According to transition-state theory on rev-vdW-DF2//r2SCAN+rVV10 (no better than guessing on published processes), the initial uptake of (cyclopentadienyl)tris(dimethylamido)hafnium with no inhibitor on Si(110), with one H on each top Si atom versus amorphous SiO2 with 4.1 OH per nm² (precursor at 10 Pa) (remark: this method missed its lab check on sticking probabilities; first steps on ideal surfaces, not a film's selectivity; one patch of a glass that a learned potential made; the slab has a lower form; this approach missed its lab check on selectivity; uptake on H-terminated Si(110) may be too high) has a log10 rate ratio of uptake, H-terminated Si(110) versus SiO$_2$, at 150 °C of -8.6, a log10 rate ratio of uptake, H-terminated Si(110) versus SiO$_2$, at 250 °C of -8.2 and a log10 rate ratio of uptake, H-terminated Si(110) versus SiO$_2$, at 350 °C of -7.9.